formula	functional	remark	segregation energy from the same defect in bulk WSi2 (negative if bound) [eV]
diffusion of the interstitial N along the (211) twin boundary in C11b WSi2	DFT (PBEsol)	not checked against measurements	-1.78